{"compound": "strontium gallium tin nitride Sr₂GaSnN", "space_group": "P2₁/m", "method": "r²SCAN+rVV10", "average volume per atom [A^3/atom]": 25.3}
{"compound": "intermetallic CrFeRh₆", "space_group": "P4/mmm", "method": "r²SCAN", "occupation n_3d per Cr atom": 4.9, "chromium 3d band centre (filled states only, Fermi level at zero) [eV]": -2.33, "occupation n_3d per Fe atom": 6.4, "iron 3d band centre (filled states only, Fermi level at zero) [eV]": -3.58, "occupation n_4d per Rh atom": 8.2, "rhodium 4d band centre (filled states only, Fermi level at zero) [eV]": -2.99}
{"compound": "intermetallic La₂ScPt₄Sn₃", "space_group": "P-4m2", "method": "r²SCAN", "absorption cross section per unit volume of a small sphere in water from 400 to 700 nm [μm²/μm³]": 18, "absorption cross section per unit volume of a small sphere in water from 700 to 1350 nm [μm²/μm³]": 8.0}
{"compound": "potassium scandium neptunium telluride K₃ScNp₂Te₆", "space_group": "C2/m", "method": "r²SCAN+rVV10", "magnitude of ms(Np) with SOC [μB]": 3.70}
{"compound": "cesium potassium copper bromide CsKCuBr₄", "space_group": "P2₁/m", "method": "r²SCAN+rVV10", "mh* (∥ b) [m_e]": 0.44, "hole effective mass along [101] [m_e]": 12}
{"compound": "KEu(SO₄)₂·H₂O", "space_group": "P2₁/c", "method": "r²SCAN", "average Bader volume of K [Å^3]": 20.5, "average Bader volume of Eu [Å^3]": 14.8, "average Bader volume of H [Å^3]": 2.0, "average Bader volume of S [Å^3]": 3.4, "average Bader volume of O [Å^3]": 15.9}
{"compound": "intermetallic Ca₈IrAu₂", "space_group": "Cm", "method": "r²SCAN", "average Bader volume of Ca [Å^3]": 21.0, "average Bader volume of Ir [Å^3]": 59.4, "average Bader volume of Au [Å^3]": 59.5}
{"compound": "K2PbRh2O6", "space_group": "C2/m", "method": "r²SCAN", "electron effective mass [m_e]": 0.89}
{"compound": "Pd3Te2", "space_group": "Cmcm", "method": "r²SCAN", "450 nm reflectance [%]": 43, "550 nm reflectance [%]": 57, "633 nm reflectance [%]": 66, "650 nm reflectance [%]": 67}
{"compound": "intermetallic La₂MgPd", "space_group": "P4/mmm", "method": "r²SCAN", "unscreened Drude ħω_p [eV]": 3.90, "minimum unscreened plasma energy over polarizations [eV]": 3.76, "energy of the lowest plasmon mode [eV]": 10.41, "LSPR quality factor −ε′/ε″ (λ = 633 nm)": 0.15, "percentage of solar radiation absorbed by an opaque slab [%]": 41, "daylight transmittance of a 10 nm film [%]": 29}
{"compound": "vanadium sulfide V₃S₄", "space_group": "C2/m", "method": "r²SCAN", "Pugh's ratio B/G": 1.31, "longitudinal sound velocity [km s⁻¹]": 6.51, "transverse sound velocity [km s⁻¹]": 4.00, "average sound speed v_avg [km s⁻¹]": 4.42, "θ_Debye [K]": 515, "lower limit of lattice thermal conductivity [W/mK]": 1.2}
{"compound": "Cu4ZnSn", "space_group": "F-43m", "method": "r²SCAN", "average volume per atom [A^3/atom]": 13.8}
{"compound": "Sr3Mg2Au4Ga2", "space_group": "P-3m1", "method": "r²SCAN", "magnitude of e²qQ/h at the Ga site [MHz]": 47.5, "max. NQR freq. (Ga) [MHz]": 23.8}
{"compound": "Er₃CuGeS₇", "space_group": "P6₃", "method": "r²SCAN", "remark": "4f levels left out", "band gap pressure coefficient [meV/GPa]": 29.9, "computed slope of Eg versus the natural logarithm of volume [eV]": -1.93, "computed change in the smallest direct energy gap per unit volumetric strain [eV]": -1.93, "inverse volume compressibility [GPa]": 64.5}
{"compound": "Ta5WMo4", "space_group": "P4/mmm", "method": "r²SCAN", "L*": 76, "a*": 3, "CIE b*": 1, "CIELAB chroma C*": 3}
{"compound": "CsKCuCl4", "space_group": "P21/m", "method": "r²SCAN+U+rVV10", "formation energy from the elements [eV atom⁻¹]": -1.62}